aqueous [Zn(C3H4N2)3(H2O)3]²⁺, octahedral, singlet, ligand bound by 3 ring N, protonated at ring N ×3; ligand, in any protonation state: imidazole
functional: ωB97M-V/SMD//B3LYP-D4 with no outer waters
intrinsic atomic orbital charge on Zn: 1.54 e
mean intrinsic atomic orbital charge per imidazole ligand: 0.10 e
mean intrinsic atomic orbital charge per water ligand: 0.06 e
intrinsic atomic orbital charge on the most positive H: 0.425 e

[Zn(C6H5N3)2(H2O)4]²⁺(aq), octahedral, singlet, ligand bound by 2 ring N, protonated at ring N ×2; ligand, in any protonation state: benzotriazole
functional: ωB97M-V/SMD//B3LYP-D4 with no outer waters
intrinsic atomic orbital charge on Zn: 1.55 e
mean intrinsic atomic orbital charge per benzotriazole ligand: 0.10 e
mean intrinsic atomic orbital charge per water ligand: 0.06 e
intrinsic atomic orbital charge on the most positive H: 0.433 e

aqueous [Zn(NH2OH)3(H2O)3]²⁺, octahedral, singlet, ligand bound by 1 O on N and 2 amine N, protonated at O on N ×2 and amine N; ligand, in any protonation state: hydroxylamine
functional: ωB97M-V/SMD//B3LYP-D4 with no outer waters
intrinsic atomic orbital charge on Zn: 1.54 e
mean intrinsic atomic orbital charge per NH2OH ligand: 0.08 e
mean intrinsic atomic orbital charge per water ligand: 0.07 e
intrinsic atomic orbital charge on the most positive H: 0.435 e